DFT results

r2SCAN gives the neutral Nb vacancy (site 2 of 4) in Nb$_{15}$Ru in Pm-3m (calculated in a cell of 32 atoms) an average nearest-neighbor outward relaxation at the defect site of -0.100 Å and a largest host-atom relaxation distance of 0.101 Å. HSEsol predicts that K$_{5}$PtAuO$_{2}$ in P4/mmm has a computed largest energy gap near the Fermi level of 0.713 eV and a computed HOMO-LUMO energy gap ΔE$_{HL}$ of 0.713 eV. optB88-vdW predicts that the (110) surface of Ti2WRu in P4/mmm (4.3 Å film) has an electronic DOS in a window of about ±0.2 eV centered on the Fermi energy of 1.235 states/eV per atom. HSE06 predicts that the (101) surface of Sr5Mg4Zn in P4/mmm (8.0 Å film) (remark: doubtful: it includes the strain energy of another functional's geometry) has a surface energy of 0.52 J/m2. HSE06 predicts that a (1 0 0) slab of Zr$_{3}$Ir in I-42m (d$_{slab}$ = 13.3 Å) has a work function Φ of 3.37 eV. rVV10 gives Ag$_{2}$MoBr$_{6}$ in R-3 an electronic DOS in a window of about ±0.2 eV centered on the Fermi energy of 0.532 states/eV per atom, a degree of spin polarisation around E$_{F}$ of 99.23 %, a Hill shear modulus of 9.35 GPa, a VRH Young's modulus of 24.87 GPa, a C$_{11}$ of 43.91 GPa and a C$_{12}$ of 25.17 GPa. HISS predicts that a (0 1 0) slab of Pd$_{3}$Ge in Pnma (d$_{slab}$ = 7.8 Å) (remark: doubtful: it includes the strain energy of another functional's geometry) has a surface energy of 1.50 J/m2. PBEsol gives the (110) surface of Ti3Ge in Cmcm (10.0 Å film) a work function Φ of 3.50 eV. r2SCAN gives N substituting for O (site 2 of 3) in BaCaHf2O6 in Imm2 (1 in 18) an energy of substitution of 5.52 eV. r2SCAN gives a neutral Sb-on-Cu antisite in Cs5CuSb2 in R-3m (32-atom cell) a computed largest energy gap near the Fermi level of 1.036 eV and a computed HOMO-LUMO energy gap ΔE$_{HL}$ of 1.036 eV. DD-PBE0 gives AgBC$_{4}$N$_{4}$ in P-43m a computed largest energy gap near the Fermi level of 8.673 eV and a computed HOMO-LUMO energy gap ΔE$_{HL}$ of 8.673 eV. r2SCAN predicts that the (110) surface of La5As4Bi in I4/mmm (12.4 Å film) has an electronic DOS in a window of about ±0.2 eV centered on the Fermi energy of 0.046 states/eV per atom.